DFT results

Formula	Space group	Theory	Result
MgPt6Ga8	R-3	r2SCAN	imaginary part of the dielectric constant due to interband transitions at 0.5 eV 51; imaginary part of the dielectric constant due to interband transitions at 0.75 eV 25; imaginary part of the dielectric constant due to interband transitions at 1 eV 18; imaginary part of the dielectric constant due to interband transitions at 1.25 eV 13; imaginary part of the dielectric constant due to interband transitions at 1.5 eV 11; imaginary part of the dielectric constant due to interband transitions at 2 eV 15
CuY₄Ge₈	Pmm2	r2SCAN	imaginary part of the dielectric constant due to interband transitions at 3 eV 13; imaginary part of the dielectric constant due to interband transitions at 5 eV 10
AlAuCa₄	P2₁/m	r2SCAN	imaginary part of the dielectric constant due to interband transitions at 3 eV 3.8; imaginary part of the dielectric constant due to interband transitions at 5 eV 4.0
InMgBa	C2/m	r2SCAN	imaginary part of the dielectric constant due to interband transitions at 0.5 eV 37; imaginary part of the dielectric constant due to interband transitions at 0.75 eV 25; imaginary part of the dielectric constant due to interband transitions at 1 eV 20; imaginary part of the dielectric constant due to interband transitions at 1.25 eV 21; imaginary part of the dielectric constant due to interband transitions at 1.5 eV 21; imaginary part of the dielectric constant due to interband transitions at 2 eV 19
ZnAg₂La	Fm3̄m	r2SCAN	imaginary part of the dielectric constant due to interband transitions at 0.5 eV 27; imaginary part of the dielectric constant due to interband transitions at 0.75 eV 24; imaginary part of the dielectric constant due to interband transitions at 1 eV 23; imaginary part of the dielectric constant due to interband transitions at 1.25 eV 30; imaginary part of the dielectric constant due to interband transitions at 1.5 eV 30; imaginary part of the dielectric constant due to interband transitions at 2 eV 11
Hg₄TeSeS₂	I4̄2m	r²SCAN+rVV10	imaginary part of the dielectric constant due to interband transitions at 0.5 eV 4.5; imaginary part of the dielectric constant due to interband transitions at 0.75 eV 4.2; imaginary part of the dielectric constant due to interband transitions at 1 eV 4.0; imaginary part of the dielectric constant due to interband transitions at 1.25 eV 4.0; imaginary part of the dielectric constant due to interband transitions at 1.5 eV 4.2; imaginary part of the dielectric constant due to interband transitions at 2 eV 6.4
Rh₇Sc₃As₄	C2/m	r2SCAN	imaginary part of the dielectric constant due to interband transitions at 3 eV 16; imaginary part of the dielectric constant due to interband transitions at 5 eV 7.6
In₅Pd₂Sr	Immm	r2SCAN	imaginary part of the dielectric constant due to interband transitions at 0.5 eV 39; imaginary part of the dielectric constant due to interband transitions at 0.75 eV 40; imaginary part of the dielectric constant due to interband transitions at 1 eV 55; imaginary part of the dielectric constant due to interband transitions at 1.25 eV 45; imaginary part of the dielectric constant due to interband transitions at 1.5 eV 33; imaginary part of the dielectric constant due to interband transitions at 2 eV 19
Sc3NiPd2	P-3m1	r2SCAN	imaginary part of the dielectric constant due to interband transitions at 3 eV 6.6; imaginary part of the dielectric constant due to interband transitions at 5 eV 12
AgPt₅Fe₄	P4/mmm	r2SCAN	imaginary part of the dielectric constant due to interband transitions at 0.5 eV 33; imaginary part of the dielectric constant due to interband transitions at 0.75 eV 27; imaginary part of the dielectric constant due to interband transitions at 1 eV 22; imaginary part of the dielectric constant due to interband transitions at 1.25 eV 23; imaginary part of the dielectric constant due to interband transitions at 1.5 eV 25; imaginary part of the dielectric constant due to interband transitions at 2 eV 26
Ga₄Au₃MgLa₂	P4̄m2	r2SCAN	imaginary part of the dielectric constant due to interband transitions at 0.5 eV 48; imaginary part of the dielectric constant due to interband transitions at 0.75 eV 35; imaginary part of the dielectric constant due to interband transitions at 1 eV 24; imaginary part of the dielectric constant due to interband transitions at 1.25 eV 19; imaginary part of the dielectric constant due to interband transitions at 1.5 eV 18; imaginary part of the dielectric constant due to interband transitions at 2 eV 17
Sn₆Rh₄Sc	I4̄2m	r2SCAN	imaginary part of the dielectric constant due to interband transitions at 3 eV 17; imaginary part of the dielectric constant due to interband transitions at 5 eV 9.8